DFT results

DFT-r2SCAN predicts that LaRe2B2 [I4/mmm] has a ΔH_f of -0.26 eV atom⁻¹.

DFT-r2SCAN gives WMo3O8 [Immm] a ΔH_f of -2.10 eV atom⁻¹.

PET-MAD-S 1.6 (machine-learned potential) predicts that B4PBiSb2 [Pmm2] has a ΔH_f of 0.34 eV atom⁻¹.

DFT-r2SCAN predicts that Mg2Be4Se3Te3 [P3m1] has a ΔH_f of -0.78 eV atom⁻¹.

PBEsol+D3(BJ) gives SrTl2P2 [P63/mmc] a ΔH_f of -0.38 eV atom⁻¹.

DFT (LDA) gives PdTe [P63mc] (remark: doubtful: it includes the strain energy of another functional's geometry) a ΔH_f of -0.01 eV atom⁻¹. As measured, PdTe (P63/mmc) has a formation enthalpy of -39 kJ/mol, or -0.2 eV/atom (298 K).

DFT (LDA) gives Mg2BeCd3Te6 [P3m1] (remark: doubtful: it includes the strain energy of another functional's geometry) a ΔH_f of -0.45 eV atom⁻¹.

PET-OMAD-S (machine-learned potential) gives Ag2SiS2Se [Imm2] a ΔH_f of -0.32 eV atom⁻¹.